According to r2SCAN, Li2PtSb (F-43m) has an average volume per atom of 15.8 Å³ per atom.

According to PBEsol, rock-salt ZrC (Fm-3m) has a lattice parameter a of 4.672 angstrom, a theoretical density of 6.726 g/cc, an average nearest-neighbor distance of 2.336 angstrom, a shortest C–X distance (X in the first shell) of 2.336 angstrom and a longest C bond length in the first coordination shell of 2.336 angstrom. As measured, it has a = 4.689 Å (NaCl type) and a density of 6730 kg/m³.

At the PBEsol level, AlSrGeH (P3m1) (+2% isotropic strain within the (0001) plane) shows a compression modulus of 45 GPa.

According to PBEsol, CuAu-ordered In₀.₅Ga₀.₅P (P-4m2) (+1.5% isotropic strain within the (001) plane) has an average volume per atom of 22.9 Å³ per atom.

According to PBEsol, TiHf₂C₃ (P-3m1) has a N(E) within ~0.2 eV of EF of 0.147 states/eV per atom, a modulus of rigidity (Hill average) of 183.5 GPa, an aggregate Young's modulus Y (VRH) of 442.7 GPa, a C11 of 491.4 GPa, a C12 of 125.5 GPa and a C13 of 138.3 GPa.

According to EAM (force field), D022 Al₃Ti (I4/mmm) (under an applied pressure of 3 GPa) (remark: doubtful: it relaxed to a cell whose proportions differ from the given one's by over 8%) has a minimum optical phonon frequency ω_min at the Γ point (imaginary modes negative) of 233.8 cm^-1.

According to PET-OMAD-S (machine-learned potential), WMoC (Pmn2₁) has a modulus of rigidity (Hill average) of 135.7 GPa, an aggregate Young's modulus Y (VRH) of 354.5 GPa, a Poisson's ratio (Voigt–Reuss–Hill average) of 0.306, a longitudinal acoustic velocity (polycrystalline average) of 6.066 km/s, an aggregate shear-wave velocity VS of 3.207 km/s and a ΘD (elastic) of 463.1 K.

According to r2SCAN, TiCuS₂ (P-3m1) has a formation energy from the elements of -1.07 eV/atom.

At the r2SCAN level, AlCu (P4/mmm) shows a formation energy from the elements of -0.18 eV/atom. When AlCu (C2/m) is measured, the formation enthalpy is -9.5 kcal/mol (298 K).

At the r2SCAN level, Pd₃Nb (I4/mmm) (using the NbNi₃ cell parameters) shows a computed Eg of 0.00 eV.

At the PET-OMat-S (machine-learned potential) level, RuCuNi (P3m1) shows a minimum optical phonon frequency ω_min at the Γ point (imaginary modes negative) of 108.4 cm^-1.

According to PET-OMAD-S (machine-learned potential), NbP (I4₁md) has an average volume per atom of 15.6 Å³ per atom.